Computed values

NiMg$_2$Sc$_2$ [I4/mmm, tetragonal] by r2SCAN meta-GGA → average volume of scandium atoms by Bader partitioning 13.8 Å3, average volume of magnesium atoms by Bader partitioning 23.7 Å3, average volume of nickel atoms by Bader partitioning 25.6 Å3
Cr2Pd9Bi [P4/mmm] by r2SCAN meta-GGA → nearest-neighbour Cr–Pd distance 2.72 angstrom, d$_{NN}$(Pd–Pd) 2.74 angstrom, nearest-neighbour Pd–Bi distance 2.81 angstrom
C$_{16}$H$_{14}$N$_4$OS [P$\bar{1}$, triclinic] by r2SCAN+rVV10 → nearest-neighbour C–H distance 1.08 angstrom, nearest-neighbour C–O distance 1.21 angstrom, d$_{NN}$(N–N) 1.29 angstrom, nearest-neighbour C–N distance 1.32 angstrom, d$_{NN}$(C–C) 1.38 angstrom, nearest-neighbour C–S distance 1.74 angstrom
BaIrAl2 [R3m] by r2SCAN meta-GGA → EFG tensor eigenvalue V$_{zz}$ for Ba -22.3 ×10²¹ V/m², asymmetry parameter of the electric field gradient at Ba 0.00, magnitude of C$_Q$(Ba) 127 MHz, highest pure quadrupole resonance frequency of barium 63.7 MHz